{"compound": "indium phosphide", "system": "Si_P defect, charge 0, spin 1/2, about Cs symmetry, nucleus: Si with 4 In at 2.55 to 2.65 Å, part of the defect and with the most spin", "method": "r²SCAN on HSE06 geometries", "remark": "sensitive to the k-mesh", "spin density integrated over the atom's Voronoi cell [electrons]": 0.213}